Mg3PdZn3Al2 (P-62m) was studied in r2SCAN, where its energy of formation equals -0.17 eV per atom.

orthorhombic BaCu2P4 (Fddd) was studied in r2SCAN+rVV10, where its net moment equals 0.00 μB per atom.

Within r2SCAN+rVV10 with independent particles and HSE06's gap, where absorption reaches 1 per μm, trigonal Tl2TiF6 (P-3m1) (gap: HSE06, wavelength: 225, thickness: 500) (remark: by direct transitions alone, 0.13 eV above the indirect gap) is found to have a photon energy at which absorption reaches 1 per μm of 5.02 eV.

Within r2SCAN, trigonal BaTaNbO6 (P3c1) is found to have a density of 5.99 g/cm³, an energy above competing phases of 14 meV/atom and a cohesive energy of 6.91 eV/atom.